PET-OMat-S (machine-learned potential) gives a TaPd2Zn(110) slab (No. 123) (film thickness 8.0 Å) an E_surf of 1.80 J/m2.
DFT (PBEsol) predicts that a V7Sn(100) slab (No. 139) (film thickness 8.5 Å) has a work function Φ of 4.62 eV.
DFT (PBEsol) gives the (010) surface of YPtAg (Cmcm) (9.5 Å film) a density of states N(E) averaged over approximately E_F ± 0.2 eV of 0.451 states/eV per atom.
HSE06 hybrid DFT predicts that the point defect B_i⁰ in Hf2WIrO8 (No. 65) (24-atom supercell) (remark: doubtful) has a total spin magnetic moment of the cell of 1 μ_B and a maximum local spin moment of 0.242 μ_B.
HSE06 hybrid DFT predicts that a neutral Y vacancy (next to 8 Pt, 2 Sc and 4 Y) in Y5ScPt6 (C2/m) (24-atom cell) has a density of states N(E) averaged over approximately E_F ± 0.4 eV of 0.505 states/eV per atom.
DFT-LDA gives the (110) surface of K3BAs2 (C2/c) (6.3 Å film) (remark: doubtful: it includes the strain energy of another functional's geometry) an E_surf of 0.29 J/m2.
HSE06 hybrid DFT predicts that CoNiCu5 (C2/c) has a calculated band gap of 0.00 eV.
DFT (PBEsol) predicts that the point defect Ta_Ti in TiPt2Cu (No. 139) (12.5% Ta doping) has a density of states N(E) averaged over approximately E_F ± 0.4 eV of 0.400 states/eV per atom.
HSE06 hybrid DFT predicts that the point defect Sn_Ti in geikielite (magnesium titanate) (No. 148) (1-in-8 replacement) has a unit-cell parameter a of 5.071 angstrom, a c lattice constant of 13.90 angstrom, a mean dopant–neighbour distance over the 6 closest atoms of 2.058 angstrom and a ΔV_atom/V_atom of 1.399 %.
TPSS gives a BaMgY2O5(100) slab (No. 71) (film thickness 5.6 Å) a calculated band gap of 2.13 eV.
HSE06 hybrid DFT gives a TiWO3(100) slab (No. 12) (film thickness 10.4 Å) a calculated band gap of 0.00 eV.
PET-MAD-S 1.6 (machine-learned potential) gives the (001) surface of Ba4GeBr4 (C2/m) (10.0 Å film) an E_surf of 0.12 J/m2.
optPBE-vdW predicts that SnGe9Si6 (R3m) has a calculated gap between the highest occupied and lowest unoccupied levels of 0.178 eV.
r2SCAN+SOC predicts that the point defect V_Se⁰ (site 2 of 3) in tin sesquiselenide (No. 9) (30-atom simulation cell, Se-rich chemical potentials) (remark: doubtful: it includes the strain energy of another functional's geometry) has a formation enthalpy of 0.93 eV.
PET-MAD-S 1.6 (machine-learned potential) predicts that Sr2Ga2Ge (No. 12) has a G_H of 30.20 GPa, a Hill Young's modulus E_H of 72.61 GPa, a Voigt-Reuss-Hill Poisson ratio ν_VRH of 0.202, a speed of sound (longitudinal, polycrystalline) of 4.124 km s⁻¹, an isotropic aggregate V_S of 2.520 km s⁻¹ and a Debye temperature Θ_D from the average sound velocity of 276.0 K.
r2SCAN+D4 gives a neutral Cu interstitial in Cd4Zn3Te7 (Imm2) (28-atom cell) (remark: doubtful: the moment doesn't fit the electron count, so bands are partly filled on this k-mesh) a calculated largest energy gap near the Fermi level of 0.274 eV and a calculated gap between the highest occupied and lowest unoccupied levels of 0.000 eV.
r2SCAN meta-GGA gives the point defect Zn_Nb in L12 NbRu3 (1-in-8 replacement) a density of states N(E) averaged over approximately E_F ± 0.4 eV of 1.071 states/eV per atom.
r2SCAN+rVV10 predicts that the point defect Fe_Ir⁰ in Hf2FeIr (No. 123) (relative to the pure elements, supercell of 32 atoms) has a formation enthalpy of 1.68 eV.
r2SCAN meta-GGA predicts that the (001) surface of Ti3Zn2O (P4132) (10.1 Å film) has an average nearest-neighbor distance of 2.186 angstrom, a separation of the film's two opposite outermost atomic planes of 9.374 angstrom and a shortest nearest-neighbor distance of 1.902 angstrom.
HSE06 hybrid DFT gives the (10-11) surface of Au2Ni3Sn2 (R-3m) (11.0 Å film) a calculated band gap of 0.00 eV.
r2SCAN meta-GGA gives a Ti3MoC4(11-20) slab (No. 166) (film thickness 6.1 Å) a work function Φ of 3.75 eV.
rVV10 predicts that a 2D sheet of Ti2SnPtSe8 (No. 12) (2-layer slab) has a density of states N(E) averaged over approximately E_F ± 0.2 eV of 0.226 states/eV per atom.
HSE06 hybrid DFT gives a CoPdCuSn(11-20) slab (No. 156) (film thickness 7.8 Å) a work function Φ of 4.49 eV.
PBEsol+DMFT predicts that Cu2Ni4Pd (Cm) has a long-time d-shell moment in the paramagnet (maximum over sites) of 0.402 μ_B, an instantaneous d-shell moment (maximum over sites) of 1.028 μ_B and a QP mass enhancement of 2.499.
r2SCAN meta-GGA gives the point defect In_Al⁰ (next to 6 In and 3 La) in LaInAl (No. 157) (27-atom supercell) an average outward displacement of the defect's nearest neighbors of 0.064 angstrom and a maximum displacement of a host atom from its unrelaxed position of 0.081 angstrom.
HSEsol gives the point defect Sb_Pb in a sheet of CaPb2O2Cl2 (1-in-10 replacement) (remark: doubtful) an E_vac − E_VBM of 4.67 eV.
HSE06 hybrid DFT gives the (11-20) surface of In4AlAs3Sb2 (R3m) (8.7 Å film) (remark: doubtful: it includes the strain energy of another functional's geometry) an E_surf of 0.42 J/m2.
DFT (PBEsol) predicts that an InGaBP3(010) slab (No. 8) (film thickness 3.7 Å) has an E_surf of 0.61 J/m2.
HSE06 hybrid DFT predicts that a TiRh5(100) slab (No. 65) (film thickness 7.6 Å) has a density of states N(E) averaged over approximately E_F ± 0.2 eV of 0.858 states/eV per atom.
r2SCAN+SOC gives a neutral Al vacancy in Ca2PtAl3 (P63/mmc) (36-atom cell) a density of states N(E) averaged over approximately E_F ± 0.4 eV of 0.361 states/eV per atom.
r2SCAN+rVV10+SOC gives the point defect Mo_Cu in stannite Cu2HgSnTe4 (1-in-8 replacement) (remark: doubtful: it includes the strain energy of another functional's geometry) an energy of substitution of 2.50 eV.
rVV10 gives ordered Hf0.5Ti0.5S2 (No. 12) (remark: doubtful: the gap is so narrow that the bands may be inverted) an electron band mass of 0.54 m_e.